monoclinic hafnium oxide (P21/c), (N_i + Sn_Hf) complex / hybrid DFT (HSE06) / magnetic moment (q = +3) 0 μB / magnetic moment (q = +2) 1 μB / magnetic moment (q = +1) 0 μB / magnetic moment (q = 0) 1 μB / magnetic moment (q = -1) 0 μB / magnetic moment (q = -3) 0 μB